DFT results

| Compound | Symmetry | Case | Method | Remark | Result |
|---|---|---|---|---|---|
| BiSc3Se4Te2 | #8 | - | r2SCAN0 | - | theoretical band gap 2.40 eV |
| AsF3 | Ama2 | - | HSE06+BSE | - | binding energy of the lowest direct exciton 2.061 eV; energy of the lowest bright exciton 5.029 eV; refractive index at 589 nm with excitons 1.662 |
| Ni2PtW | #119 | - | r²SCAN | - | density of states within about 0.2 eV of the Fermi level 0.623 states/eV per atom; mean Fermi velocity 3.326 10⁵ m/s; Drude plasma energy (mean over directions) 4.054 eV; Drude plasma energy (in the basal plane) 4.672 eV; Drude plasma energy (along c) 2.378 eV; resistivity times mean free path, ρλ (mean over directions) 11.62 10⁻¹⁶ Ω m² |
| Ag2Au3 | #12 | +1.2% (001) biaxial strain | GGA-PBEsol | - | volume 17.0 Å³ per atom |
| Al3BP4 | #160 | - | PBEsol on HSE06 bands+SOC | - | electron mobility at 300 K (mean over directions) 327.0 cm²/(V s); electron mobility at 300 K (in the basal plane) 322.4 cm²/(V s); electron mobility at 300 K (along c) 336.3 cm²/(V s); hole mobility at 300 K (mean over directions) 118.0 cm²/(V s); hole mobility at 300 K (in the basal plane) 160.7 cm²/(V s); hole mobility at 300 K (along c) 32.54 cm²/(V s) |
| Ca3SiO | #74 | +2% (001) biaxial strain | HSE | without LO-TO splitting | highest zone-center phonon 377 cm⁻¹ |
| RhKSe2 | #166 | - | r2SCAN-L | - | theoretical band gap 0.91 eV |
| InRh3 | #194 | - | GGA-PBEsol | - | density of states within about 0.2 eV of the Fermi level 0.795 states/eV per atom |
| CrYF6 | #148 | -4.5% (0001) biaxial strain | PET-OMat-S (machine-learned potential) | - | energy relative to the unstrained cell 3.457 meV/atom; mean in-plane stress, positive in tension -0.617 GPa |
| CoRu7 | Fm-3m | - | PET-OMat-S (machine-learned potential) | - | formation energy 0.16 eV per atom |
| Cd2ZnC3N6 | #12 | -1% (010) biaxial strain | r²SCAN | without LO-TO splitting | highest zone-center phonon 2060 cm⁻¹ |
| ZnNa2SiS2Se2 | #42 | +2.4% biaxial strain parallel to (010), zero out-of-plane strain | GGA-PBEsol | - | lowest optical phonon at the zone centre (negative if imaginary) 64.05 cm⁻¹; mean electronic relative permittivity 4.777; long-wavelength refractive index (mean over directions) 2.186 |